Simulation summary

rhombohedral NpO₂F₂ in R-3m, No. 166, +1% uniaxial strain along [11-20] | MACE-MPA-0+D3(BJ) (machine-learned potential) (remark: without LO-TO splitting) | highest-frequency Γ mode without LO–TO splitting: 931 1/cm
tetragonal Ni₂Ag₃ in I4/mmm, No. 139 | DFT-PBEsol (remark: without LO-TO splitting) | highest-frequency Γ mode without LO–TO splitting: 247 1/cm
hexagonal Mn₆ZnSn in P-6m2, No. 187 | PET-OMat-S (machine-learned potential) (remark: not the ground state; without LO-TO splitting) | highest-frequency Γ mode without LO–TO splitting: 286 1/cm
orthorhombic Cd₃Zn₂S₂Te₃ in Imm2, No. 44 | PET-MAD-S 1.6 (machine-learned potential) (remark: without LO-TO splitting) | highest-frequency Γ mode without LO–TO splitting: 266 1/cm
monoclinic H₈Zn₃P₂O₁₂ in P2₁/c, No. 14 | DFT-r2SCAN (remark: without LO-TO splitting) | highest-frequency Γ mode without LO–TO splitting: 3338 1/cm
trigonal CuSn₄ in P3₁21, No. 152 | PET-OMat-S (machine-learned potential) (remark: without LO-TO splitting) | highest-frequency Γ mode without LO–TO splitting: 139 1/cm
cubic V₆SnGe in Pm-3, No. 200 | DFT-PBEsol (remark: without LO-TO splitting) | highest-frequency Γ mode without LO–TO splitting: 278 1/cm
GeIBr2 in C2/m | PET-OMAD-S+D3(BJ) (machine-learned potential) (remark: without LO-TO splitting) | highest-frequency Γ mode without LO–TO splitting: 310 1/cm
Ba3GaO in Pm-3m | WC (remark: without LO-TO splitting) | highest-frequency Γ mode without LO–TO splitting: 183 1/cm
cubic TiV₂Mn in Fm-3m, No. 225 | MACE-MPA-0 (machine-learned potential) (remark: without LO-TO splitting) | highest-frequency Γ mode without LO–TO splitting: 264 1/cm
tetragonal VNi₂Al in P4/mmm, No. 123, +1% biaxial strain in the (001) plane | DFT-r2SCAN (remark: without LO-TO splitting) | highest-frequency Γ mode without LO–TO splitting: 337 1/cm
rhombohedral Ca₄PdS₆ in R-3c, No. 167 | DFT-PBEsol (remark: without LO-TO splitting) | highest-frequency Γ mode without LO–TO splitting: 293 1/cm
rhombohedral GaAl₃P₃Bi in R3m, No. 160 | DFT-PBEsol (remark: without LO-TO splitting) | highest-frequency Γ mode without LO–TO splitting: 402 1/cm
cubic NiSi₂ in Fm-3m, No. 225, +1.5% biaxial strain in the (001) plane, other dimensions held | DFT-PBEsol (remark: without LO-TO splitting) | highest-frequency Γ mode without LO–TO splitting: 322 1/cm
tetragonal Cs₂AgGeBr₅Cl in I4mm, No. 107 | DFT-PBEsol (remark: without LO-TO splitting) | highest-frequency Γ mode without LO–TO splitting: 191 1/cm
tetragonal YLuAl₂O₆ in P4/mmm, No. 123 | SevenNet-l3i5 (machine-learned potential) (remark: without LO-TO splitting) | highest-frequency Γ mode without LO–TO splitting: 806 1/cm
FeIr3Pd3 in Cm | PET-OMat-S (machine-learned potential) (remark: not the ground state; without LO-TO splitting) | highest-frequency Γ mode without LO–TO splitting: 215 1/cm
tetragonal TaPd₇ in I4/mmm, No. 139 | SevenNet-0 (machine-learned potential) (remark: without LO-TO splitting) | highest-frequency Γ mode without LO–TO splitting: 183 1/cm
monoclinic Zn₂Bi₂O₇ in C2/m, No. 12 | PET-OMAD-S (machine-learned potential) (remark: without LO-TO splitting) | highest-frequency Γ mode without LO–TO splitting: 741 1/cm
monoclinic Li₈WSe₃O₁₆ in P2, No. 3 | PET-OMat-S (machine-learned potential) (remark: without LO-TO splitting) | highest-frequency Γ mode without LO–TO splitting: 854 1/cm
cubic HfPdAuAl in F-43m, No. 216 | MACE-MPA-0 (machine-learned potential) (remark: without LO-TO splitting) | highest-frequency Γ mode without LO–TO splitting: 213 1/cm
cubic UV₂ in Fd-3m, No. 227, +4.5% uniaxial strain along [001], other dimensions held | DFT-PBEsol (remark: without LO-TO splitting) | highest-frequency Γ mode without LO–TO splitting: 315 1/cm
Pb4CdSe2Te3 in I4mm | DFT-PBEsol (remark: without LO-TO splitting) | highest-frequency Γ mode without LO–TO splitting: 135 1/cm
hexagonal Cs₃Cl₂Br in P-6m2, No. 187, +0.8% uniaxial strain along [0001] | DFT-PBEsol (remark: without LO-TO splitting) | highest-frequency Γ mode without LO–TO splitting: 144 1/cm